{"compound": "the reaction MoCl5(g) + 5 SiH(CH3)3(g) → Mo(s) + 5 SiCl(CH3)3(g) + 5/2 H2(g)", "method": "optB88-vdW//rev-vdW-DF2", "remark": "this method missed its lab check, putting depositions too far uphill", "electronic reaction energy [eV]": -4.26, "reaction free energy with each gas at 1 bar (200 °C) [eV]": -4.92, "reaction free energy with each gas at 1 bar (300 °C) [eV]": -5.04, "reaction free energy with each gas at 1 bar (400 °C) [eV]": -5.17}